Computed values

r²SCAN predicts that Ti3Pd5 [P4/mmm] (P = 5 GPa) has a density of states within about 0.2 eV of the Fermi level of 0.614 states/eV per atom.
HSE06 gives NbW2Pt2Al4 [C222] (at 8 GPa) (remark: doubtful: the average over energy may be far from the value at the Fermi level itself, and can even change the other way) a density of states within about 0.2 eV of the Fermi level of 0.416 states/eV per atom.
WC predicts that AuIn2 [Fm-3m] (+1.5% uniaxial strain along [111]) has a density of states within about 0.2 eV of the Fermi level of 0.347 states/eV per atom and a mean Fermi velocity of 11.48 10⁵ m/s.
r2SCAN-L predicts that Ba2Au3In4Ga [P-4m2] (biaxially strained by -1.5% in the (100) plane, cell otherwise fixed) has a density of states within about 0.2 eV of the Fermi level of 0.526 states/eV per atom.